DFT results

- tetragonal AuCuIn2Te4 (space group #121), lead on the gold site, substituted fraction x = 1/5: WC (remark: doubtful: it includes the strain energy of another functional's geometry) substitution energy 0.54 eV
- BaMnP2O7 (space group P-1): N12 largest spin moment on one atom 4.477 μB
- trigonal PtAuGa2 (space group #164), copper on the gold site, substituted fraction x = 1/9: HSE06 hybrid DFT density of states within about 0.4 eV of the Fermi level 0.313 states/eV per atom
- tetragonal Sr2LaCoMnO7 (space group #107), nitrogen on the oxygen site (next to 1 Co and 1 Mn), substituted fraction x = 1/28: HSE06 hybrid DFT (remark: doubtful: the run may have ended in a false, metastable or unconverged electronic or spin state) density of states within about 0.4 eV of the Fermi level 0.042 states/eV per atom, spin polarisation near the Fermi level 60.24 %, net spin moment of the cell 17 μB, largest spin moment on one atom 2.965 μB
- trigonal Sn2NiF6 (space group #147), 2D form, 2L: rVV10 ionization potential 6.53 eV
- tetragonal ZrNb2N (space group #129): r²SCAN+SOC volume 15.4 Å³ per atom
- rhombohedral KNaHg2Br6(11-20) (space group #148), 3.6 Å thin film: r2SCAN meta-GGA surface energy 0.10 J/m²
- Co3Sn4 (space group R-3m): PBEsol+DMFT largest lasting moment of a d shell in the paramagnet 0.340 μB, largest instantaneous moment of a d shell 1.428 μB, mass enhancement of the quasiparticles 1.493
- SrCuO2, thin (100)-oriented layer, thickness ≈ 9 Å: GGA-PBEsol work function 2.62 eV
- tetragonal Ti2TaBi(110) (space group #123), 4.9 Å thin film: GGA-PBEsol density of states within about 0.2 eV of the Fermi level 1.611 states/eV per atom
- Ti2VFe (space group P4/mmm), Mn substituting for V, 1 in 8: GGA-PBEsol substitution energy -0.88 eV
- orthorhombic indium(I) selenide(001) (space group #63), 12.0 Å thin film: r2SCAN meta-GGA (remark: doubtful) work function 4.12 eV
- MnCoPtGa, (110) film, about 8 Å thick: SOGGA work function 4.76 eV
- hexagonal Ni6In2SnSb (space group #187): DFT-LDA (remark: doubtful: it includes the strain energy of another functional's geometry) energy of formation -0.17 eV per atom
- orthorhombic Y2GeAs (space group #63): r²SCAN-L density of states within about 0.2 eV of the Fermi level 0.345 states/eV per atom
- cubic Ba3Ru4Ga4 (space group #217), strontium on the barium site, Sr doping level: 8.33%: r2SCAN meta-GGA lattice constant a 7.906 Å, mean distance from the doped site to its 8 nearest neighbours 3.220 Å, change in volume per atom -0.388 %
- triclinic AlBiV2O8 (space group #2): PBE0 calculated band gap 3.85 eV
- hexagonal MoRu2Co(11-20) (space group #187), 6.7 Å thin film: WC density of states within about 0.2 eV of the Fermi level 1.185 states/eV per atom, spin polarisation near the Fermi level -23.43 %, largest spin moment on one atom 1.833 μB
- hexagonal Sr4Pd5Zn3 (space group #187), mercury on the zinc site (site 2 of 2), substituted fraction x = 1/9: r2SCAN meta-GGA density of states within about 0.4 eV of the Fermi level 0.364 states/eV per atom
- monoclinic copper germanium selenide (space group #8): BLYP density of states within about 0.4 eV of the Fermi level 0.194 states/eV per atom
- orthorhombic Cd5S3SeTe (space group #44): MACE-MPA-0+D3(BJ) (machine-learned potential) bulk modulus 50 GPa
- orthorhombic Ru2NiAgAl6 (space group #38), neutral nickel-on-ruthenium antisite (next to 9 Al, 1 Ni and 4 Ru), 30-site supercell, all Δμ = 0 relative to the elemental phases: WC (remark: doubtful: it includes the strain energy of another functional's geometry) defect formation energy 1.00 eV
- MnFePt2Ni12 (space group P4/mmm), neutral H interstitial, 32-atom cell, from the pure elements: MACE-MPA-0 (machine-learned potential) defect formation energy -0.09 eV
- orthorhombic In3AlN4 (space group #25), neutral vacant aluminum site, supercell size: 32 atoms: r²SCAN+D3(BJ) net spin moment of the cell 3 μB, largest spin moment on one atom 0.571 μB